formula & space group & system & functional & remark & result & expt. \\
\hline
CoCu & Pm-3m & - & HSE06 & - & energy of formation 0.18 eV per atom & - \\
CuNb2CS2 & P3m1, no. 156 & under biaxial strain of -1.5% in the (11-20) plane & HSE06 & without LO-TO splitting & top optical phonon 668 cm⁻¹ & - \\
NiPtAg2O4 & P2/m & -3% uniaxial strain along [010] & BEEF-vdW & without LO-TO splitting & top optical phonon 596 cm⁻¹ & - \\
NiNaO2 & P21/c, no. 14 & shear strain of +4.5% between the [100] and [010] directions & r2SCAN & - & calculated band gap 0.26 eV & - \\
AlHf2Si2 & Immm, no. 71 & under biaxial strain of -1.6% in the (010) plane & HSE06 & - & density of states within about 0.2 eV of the Fermi level 0.331 states/eV per atom; energy relative to the unstrained cell 7.321 meV/atom; mean in-plane stress, positive in tension -4.574 GPa & - \\
1T-VS2 & P-3m1 & +2.4% uniaxial strain along [11-20] & r2SCAN+D3(BJ)+SOC & - & density of states within about 0.2 eV of the Fermi level 0.340 states/eV per atom; largest spin moment on one atom 1.177 μB; largest orbital moment on one atom, in size 0.019 μB & - \\
TaLaBa2O6 & C2/m, no. 12 & under biaxial strain of -3% in the (001) plane & r2SCAN+D3(BJ) & - & volume 15.6 Å³ per atom & - \\
CsO3 & P21, no. 4 & lattice fixed to that of RbO3 & r2SCAN & - & mean distance to the nearest neighbour 1.734 Å; mean distance from the Cs site to its 10 nearest neighbours 3.056 Å & - \\
delafossite CoPdO2 & R-3m, no. 166 & under biaxial strain of -0.8% in the (10-10) plane & HSEsol+SOC & - & volume 9.8 Å³ per atom & - \\
AlRhRu & Cmcm, no. 63 & - & HSE06 & - & volume 13.7 Å³ per atom & - \\
CsZnSb & R3m & - & LDA & - & lowest optical phonon at the zone centre (negative if imaginary) 45.37 cm⁻¹ & - \\
ZnYMgGe2 & P3m1, no. 156 & - & HSE06 & - & lowest optical phonon at the zone centre (negative if imaginary) 90.38 cm⁻¹ & - \\
MoOBr2I2 & C2/m & - & rVV10 & without LO-TO splitting & top optical phonon 437 cm⁻¹ & - \\
hexagonal perovskite Ta4Ba5O15 & - & uniaxial strain ∥ [1-100]: +1.6%, transverse dimensions constant & PET-OMat-S (machine-learned potential) & - & lowest optical phonon at the zone centre (negative if imaginary) 48.75 cm⁻¹ & - \\
MgTl2SiTe4 & I-42m & - & r2SCAN0 & - & calculated band gap 2.01 eV & - \\
GeSiC2 & P-6m2, no. 187 & -1% [11-20] uniaxial strain & rev-vdW-DF2 & without LO-TO splitting & top optical phonon 927 cm⁻¹ & - \\
Mo2W2GeSi7 & P4mm, no. 99 & - & r2SCAN & - & energy of formation -0.33 eV per atom & - \\
Pt5W & R32, no. 155 & - & r2SCAN & - & resistivity from phonons at 300 K (in the basal plane) 41.53 μΩ cm; resistivity from phonons at 300 K (along c) 52.76 μΩ cm; electron-phonon coupling constant λ 0.525; electrons' mean free path at 300 K 3.436 nm & - \\
wurtzite CdS & P63mc, no. 186 & P = 3 GPa & HSE06 & - & calculated band gap 2.10 eV & CdS (hexagonal, P63mc) at ambient pressure: band gap = 2.42 eV \\
Mg2RbCsAs2 & P4mm, no. 99 & - & PBEsol & - & elastic Debye temperature 215.0 K & - \\
Tl2NaKBr4 & P2/m, no. 10 & - & WC & - & calculated band gap 2.87 eV & - \\
HgSiF6 & R-3, no. 148 & - & PBEsol+D3 & - & hole mass (harmonic mean over directions) 2.411 m_e; shear modulus (Hill average) 22.31 GPa; Young's modulus (Hill average) 59.61 GPa; elastic constant C11 96.79 GPa; elastic constant C12 39.87 GPa & - \\
CdSiTeO6 & P312 & - & BEEF-vdW & - & calculated band gap 2.28 eV & - \\
SnPb3SSe3 & Cm, no. 8 & - & HSE06 & - & lowest optical phonon at the zone centre (negative if imaginary) 20.66 cm⁻¹ & - \\